compound; symmetry; theory; DD-r2SCANH minimum direct gap minus fundamental gap [eV]
Sr3CaSi2S8; P1; DD-r²SCANH with spin-orbit coupling; 0.18
ZnSiO3 ilmenite; -; DD-r²SCANH with spin-orbit coupling; 0.21